Simulation summary

formula	system	method	remark	change in the mean binding-energy difference O 1s less Ga 2p (relative to crystalline β-Ga2O3) [eV]	change in the mean binding-energy difference O 1s less Zn 2p (relative to crystalline ZnO) [eV]
a-GaZnO (Ga:Zn = 2:1)	pristine structure from quench run 7	r2SCAN ΔSCF	such values missed their lab check; a learned potential made the glass	-0.06	0.09